Calculated properties

rhombohedral CrPt2Sn4 (R-3m), 119Sn Mössbauer spectrum; DFT-r2SCAN; mean isomer shift δ with respect to CaSnO3 or SnO2: 1.92 mm/s
trigonal Gd2Pd3PtSn2 (P3m1), 119Sn Mössbauer spectrum; DFT-r2SCAN; mean isomer shift δ with respect to CaSnO3 or SnO2: 1.63 mm/s